Calculated properties

Crystal; System; Functional; Remark; Result
SiHF on Si-terminated C54-TiSi₂(111); -; rev-vdW-DF2; this method missed its lab check; formation energy (against HF(g), SiH4(g) and H2(g)) -1.58 eV
hydrogen interstitial near the interface between monoclinic HfO₂(001) and amorphous SiO₂; 0.5 Å into the amorphous SiO2 from interface 1, bonded to 1 O at charge +1, bonded to 2 Hf at charge -1, Fermi level at the VBM of monoclinic HfO2, against H2 molecules; r2SCAN; "one site in one model; not checked against measurements"; formation energy (charge +1) -2.93 eV
Ni(CH₃NC(CH₃)NCH₂) adsorbed at the Ni/Si-terminated (111) face of NiSi; -; r2SCAN+rVV10//rev-vdW-DF2; the same calculation in rev-vdW-DF2 missed its lab check; formation energy (against Ni(s), CH4(g), NH3(g) and H2(g)) 2.52 eV
SiFN(CH₃)₂* on the Ni-terminated δ-Ni₂Si(100) surface (axes b < a < c); -; optB88-vdW//rev-vdW-DF2; the same calculation in rev-vdW-DF2 missed its lab check; formation energy (against CH4(g), NH3(g), SiH4(g), HF(g) and H2(g)) -1.48 eV
cyclo[CH(O)CH2CH2CHCHCH] adsorbed on Ru(0001); -; optB88-vdW//rev-vdW-DF2; the same calculation in rev-vdW-DF2 missed its lab check; formation energy (against H2O(g), CH4(g) and H2(g)) 4.31 eV
Hf(HBr)NBr3 adsorbed on Hf/N-terminated HfN(100); -; r2SCAN+rVV10//rev-vdW-DF2; "the same calculation in rev-vdW-DF2 missed its lab check; the program warned about an electronic state"; formation energy (against Hf(s), HBr(g), NH3(g) and H2(g)) -9.92 eV
CHCHC adsorbed on Pt(111); -; r2SCAN+rVV10//rev-vdW-DF2; the same calculation in rev-vdW-DF2 missed its lab check; formation energy (against CH4(g) and H2(g)) 3.48 eV
near-interface carbon interstitial in SiO₂/4H-SiC(112̄0); 6.4 Å into the 4H-SiC from interface 1, bonded to 1 C + 2 Si at charge +2, bonded to 1 C + 3 Si at charge -2, Fermi level at the VBM of 4H-SiC, against graphite; r2SCAN; "one site in one model; not checked against measurements"; "formation energy (charge +2) 4.62 eV; formation energy (charge +1) 5.19 eV; formation energy (charge 0) 6.39 eV; formation energy (charge -1) 8.48 eV; formation energy (charge -2) 10.86 eV"
N on O's site in amorphous In-Ga oxide (In:Ga = 3:1); at an O site originally bonded to In at 2.13 Å, In at 2.21 Å, In at 2.31 Å, In at 2.64 Å, Fermi level at the conduction band minimum, against ½N2 and ½O2; r2SCAN; "a learned potential made the glass; not checked against measurements, and a related check on crystals missed; one site in one model"; "formation energy (charge +1) 5.24 eV; formation energy (charge -1) 4.64 eV"
Co(CH3CH(CH2)CH3)(tmeda)Cl adsorbed on Al/Co-terminated CoAl(110); tmeda: tetramethylethylenediamine; RPBE//rev-vdW-DF2; "the same calculation in rev-vdW-DF2 missed its lab check; a bond is so stretched that an adsorbate may be little more than its pieces"; formation energy (against Co(s), CH4(g), NH3(g), HCl(g) and H2(g)) 10.70 eV
Sc(CH₃)Br₂ on Al/Sc-terminated Al₃Sc(111); -; rev-vdW-DF2; this method missed its lab check; formation energy (against Sc(s), HBr(g), CH4(g) and H2(g)) -4.90 eV
Mo(111) with adsorbed Mo(CH₃)Cl₃; -; rev-vdW-DF2; "this method missed its lab check; some starts fell apart, so it may be short-lived"; formation energy (against Mo(s), CH4(g), HCl(g) and H2(g)) -5.51 eV
interstitial F in a non-crystalline In-Ga-Zn mixed oxide (In:Ga:Zn = 2:3:1 by moles of metal); site of a twofold-coordinated fluoride anion at charge -1, F–Ga and F–In distances of 1.98 and 2.19 Å respectively, Fermi energy at the conduction band edge, with respect to ½F₂; HISS; "a learned potential made the glass; not checked against measurements; one site in one model"; formation energy (charge -1) -3.89 eV
Rh(acac)(CO) on Rh(211); acac: acetylacetonate; r2SCAN+rVV10//rev-vdW-DF2; "the same calculation in rev-vdW-DF2 missed its lab check; the slab's lower magnetic state isn't used"; formation energy (against Rh(s), CH4(g), H2O(g) and H2(g)) 5.25 eV
CH₂CH adsorbate on the Si termination of TiSi(210) (axis convention b < c < a); -; r2SCAN+rVV10//rev-vdW-DF2; the same calculation in rev-vdW-DF2 missed its lab check; formation energy (against CH4(g) and H2(g)) 1.90 eV
O₂ interstitial in amorphous InGaZnO₄; located by a void, where at net charge 0 it sits as triplet molecular O₂, one O free of metal bonds and the other forming a 2.25 Å Zn–O bond, electron chemical potential at the CBM, gaseous O₂ as reference state; HISS; "a learned potential made the glass; not checked against measurements, and a related check on crystals missed; without dispersion; one site in one model"; "formation energy (charge 0) 1.48 eV; formation energy (charge -1) 0.15 eV; formation energy (charge -2) -0.76 eV"